Calculated properties

Formula, Space group, Method, Remark, Heat of formation [eV/atom]
C1 Er1 Ga1 Ru2, "Cmcm, No. 63", DFT-r2SCAN, doubtful: it includes the strain energy of another functional's geometry, -0.59
Cu4 Pd5, "I4/mmm, No. 139", DFT (LDA), doubtful: it includes the strain energy of another functional's geometry, -0.05
B3 Ga1 N3 P1, "Amm2, No. 38", AM05, doubtful: it includes the strain energy of another functional's geometry, -0.33
Ag3 Cu3 Sn2, "Pmmm, No. 47", WC, doubtful: it includes the strain energy of another functional's geometry, 0.09
CsBrF2, R-3m, DFT-r2SCAN, -, -1.95
As1 Ba1 Pt2, "I-42d, No. 122", OFR2, -, -0.79
Li4PtO4, I4/m, DFT (LDA), doubtful: it relaxed to a cell whose proportions differ from the given one's by over 8%, -1.73
Cs2Ag2ZrSe4, C222, DFT-PBEsol, -, -1.00